{"compound": "clean (111) surface of Cu2O", "system": "surface Cu atom (bonded to O, and to Cl of the adsorbate; 0.7 Å below the adsorbate-free surface's top heavy atom; one of 3 alike) beside the adsorbed product of the step HfCl4 → HfCl3* + Cl*, at a coverage of 0.81/nm²", "method": "r2SCAN+rVV10", "remark": "another termination may be more stable; the surface is metastable, as it has a lower form; the product may have lower forms", "bond length d(Cu-O) [Å]": 1.85, "Cu–Cl bond length to the adsorbate [Å]": 2.07}